When MnAlSi (I4mm) is calculated with r2SCAN, the distance to the next valence band is 0.37 eV.
When C7H11CuI2N2 (C2/m) is calculated with r2SCAN+rVV10, the distance to the next valence band is 0.06 eV.
We ran r2SCAN on Ac₂YCs₃O₆ (C2/m, monoclinic) and found that its distance to the next valence band is 0.00 eV.
When Th₂Cs₂S₅ (Cmce, orthorhombic) is calculated with r2SCAN+rVV10, the distance to the next valence band is 0.00 eV.
When Zr₃PtSr₄O₁₂ (P-1, triclinic) is calculated with r2SCAN, the distance to the next valence band is 0.24 eV.
When InScNa₂S₄ (P2/m, monoclinic) is calculated with r2SCAN, the distance to the next valence band is 0.00 eV.
When MgRb₂GeBr₆ (Fm-3m, cubic) is calculated with r2SCAN+rVV10, the distance to the next valence band is 0.49 eV.
When Li2ZnGeO4 (Pc) is calculated with r2SCAN, the distance to the next valence band is 0.01 eV.
When KPbGaF6 (P312) is calculated with r2SCAN, the distance to the next valence band is 1.42 eV.
When C₁₀H₈O₆Pb (C2/c, monoclinic) is calculated with r2SCAN+rVV10, the distance to the next valence band is 0.00 eV.
We ran r2SCAN+rVV10 on In₂LaRbBr₆ (R3, rhombohedral) and found that its distance to the next valence band is 0.28 eV.
We ran r2SCAN+rVV10 on C15H14O4 (P-1) and found that its distance to the next valence band is 0.01 eV.
When YAlTiO5 (Pbam) is calculated with r2SCAN, the distance to the next valence band is 0.00 eV.
We ran r2SCAN+rVV10 on Cs₃AtO₄ (Imm2, orthorhombic) and found that its distance to the next valence band is 0.59 eV.
When potassium hypophosphite (KH₂PO₂) (C2/c, monoclinic) is calculated with r2SCAN, the distance to the next valence band is 0.25 eV.
We ran r2SCAN+rVV10 on Ga₂CdBr₆ (C2/c, monoclinic) and found that its distance to the next valence band is 0.04 eV.
We ran r2SCAN on Na3Al2As3 (Cmcm) and found that its distance to the next valence band is 0.23 eV.
We ran r2SCAN on Al₂K₂O₃F₂ (C2/m, monoclinic) and found that its distance to the next valence band is 0.24 eV.
We ran r2SCAN on La₃Si₂O₈F (C2/c, monoclinic) and found that its distance to the next valence band is 0.00 eV.
When TiC5H5Cl3 (P21/m) is calculated with r2SCAN+rVV10, the distance to the next valence band is 0.00 eV.
We ran r2SCAN on NaClO4·H2O (C2/c) and found that its distance to the next valence band is 0.00 eV.
We ran r2SCAN on GaSrPO (P6₃mc, hexagonal) and found that its distance to the next valence band is 0.00 eV.
When C₁₂H₄F₆ (C2/c, monoclinic) is calculated with r2SCAN+rVV10, the distance to the next valence band is 0.19 eV.
We ran r2SCAN+rVV10 on In₃Tl₄NaBr₈ (R-3m, rhombohedral) and found that its distance to the next valence band is 0.00 eV.